Ba2CoSbO6 in I4/mmm | r2SCAN+U | heat capacity at 600 K and constant volume: 236 J/(mol K)